Computed values

When C on O's site next to Si on Hf's site in monoclinic HfO2 (space group P21/c) (charge +3, spin 1/2, on the O site with 3 Hf at a mean 2.08 Å, about C1 symmetry, nucleus: Hf with 6 O at 2.02 to 2.23 Å and 1 C at 2.71 Å, 2.71 Å from the atom with the most spin) is calculated with r2SCAN on HSE06 geometries (remark: the isotropic part lacks core polarization), the A_iso(¹⁷⁷Hf) is -15.8 MHz and the ¹⁷⁷Hf anisotropic hyperfine parameter b (A∥ = a + 2b) is 4.42 MHz.